DFT results

With PBEsol on r2SCAN+rVV10 geometries, we obtain for a freestanding (001)-oriented HfO2 thin film 6 cation layers thick, cut from the ferroelectric orthorhombic Pca2_1 phase (polar axis c, 1×2 cell, with 2 × (OH⁻ added on the positive face and H⁺ added on the negative face), doped with 1 La for Hf and 1 interstitial H per 52 Å² cell, dopants in the middle layers) (remark: not checked against measurements; sensitive to the arrangement of H; its sign can depend on which middle layer the dopants took) a change in vacuum-level discontinuity on dopant incorporation (surface with positive polarization charge minus surface with negative polarization charge) of -1.13 eV.
With PBE0-D3(BJ)//ωB97X-D3(BJ), we obtain for the gas-phase dissociative ionization e⁻ + SiMe2(NMe2)2 → SiMe2(NMe2)⁺ + NMe2 + 2 e⁻ (remark: not checked against measurements) a thermochemical onset at 0 K of 9.36 eV.